Simulation summary

r2SCAN on HSE06 geometries predicts that S on O's site next to a vacancy of Si in alpha-quartz SiO2 (P3221) (charge +1, spin 1/2, about C1 symmetry, nucleus: S with 2 O at 1.57 to 1.59 Å, part of the defect and with the most spin) (remark: this charge is never the stable one; the sign means little, as η is near 1) has a ³³S nuclear quadrupole coupling constant of 36.9 MHz.
r2SCAN on HSE06 geometries gives Al-site Ga neighboring N-site S (GaAl–SN) in Al1 N1 (charge 0, spin 1/2, about Cs symmetry, nucleus: S with 3 Al at 2.21 to 2.25 Å and 1 Ga at 2.36 Å, part of the defect, 2.36 Å from the atom with the most spin) a ³³S nuclear quadrupole coupling constant of -0.49 MHz and a net unpaired spin inside the atomic Voronoi polyhedron of -0.003 electrons.
HSE06 predicts that a substitutional S dopant neighboring F at an interstitial site (S_Si–Fᵢ) in Si (charge 0, spin 1/2, about Cs symmetry, nucleus: S with 3 Si at 2.31 Å and 1 F at 2.47 Å, part of the defect, 2.31 Å from the atom with the most spin) (remark: probably depends on the cell's size; sensitive to the k-mesh) has a ³³S nuclear quadrupole coupling constant of 25.5 MHz, an asymmetry of the EFG tensor of 0.02, a net unpaired spin inside the atomic Voronoi polyhedron of 0.033 electrons, a s-orbital spin population in the atom's PAW sphere of 0.019 electrons, an integrated p spin density inside the atomic PAW sphere of 0.009 electrons and an integrated d spin density inside the atomic PAW sphere of 0.001 electrons.